First-principles data

compound & space group & system & method & remark & result \\
\hline
LuCu$_2$ & Imma & (011)-oriented single crystal, current in the (011) plane at 90° to [100], completely diffuse boundary scattering at the surfaces & r²SCAN + a Boltzmann size-effect model & not checked against measurements; its bulk resistivity comes from a calculation that missed its lab check & resistivity at 295 K for a film thickness of 5 nm 38.1 μΩ-cm; resistivity at 295 K for a film thickness of 10 nm 31.3 μΩ-cm; resistivity at 295 K for a film thickness of 20 nm 27.6 μΩ-cm \\
MoCo2B4 & Immm & averaged over orientations, single crystal with fully diffuse surfaces & PBEsol + a Boltzmann size-effect model & not checked against measurements; its bulk resistivity comes from a calculation that missed its lab check & resistivity at 295 K for a film thickness of 5 nm 26.0 μΩ-cm; resistivity at 295 K for a film thickness of 10 nm 18.8 μΩ-cm; resistivity at 295 K for a film thickness of 20 nm 14.9 μΩ-cm; resistivity at 295 K for a film thickness of 50 nm 12.4 μΩ-cm \\
CaAg$_2$ & Imma & (100)-oriented single crystal, current in the (100) plane at 90° to [010], completely diffuse boundary scattering at the surfaces & r²SCAN + a Boltzmann size-effect model & not checked against measurements; its bulk resistivity comes from a calculation that missed its lab check & resistivity at 295 K for a film thickness of 5 nm 21.3 μΩ-cm; resistivity at 295 K for a film thickness of 10 nm 15.5 μΩ-cm; resistivity at 295 K for a film thickness of 20 nm 12.0 μΩ-cm \\
Lu$_2$Ni$_2$Al & Immm & (101)-oriented single crystal, current in the (101) plane at 90° to [11-1], completely diffuse boundary scattering at the surfaces & r²SCAN + a Boltzmann size-effect model & not checked against measurements; its bulk resistivity comes from a calculation that missed its lab check & resistivity at 295 K for a film thickness of 5 nm 71.3 μΩ-cm; resistivity at 295 K for a film thickness of 10 nm 55.1 μΩ-cm; resistivity at 295 K for a film thickness of 20 nm 46.4 μΩ-cm \\
CaNiIn$_4$ & Cmcm & (001)-oriented single crystal, current in the (001) plane at 90° to [100], completely diffuse boundary scattering at the surfaces & r²SCAN + a Boltzmann size-effect model & not checked against measurements; its bulk resistivity comes from a calculation that missed its lab check & resistivity at 295 K for a film thickness of 5 nm 36.4 μΩ-cm; resistivity at 295 K for a film thickness of 10 nm 29.5 μΩ-cm; resistivity at 295 K for a film thickness of 20 nm 25.3 μΩ-cm \\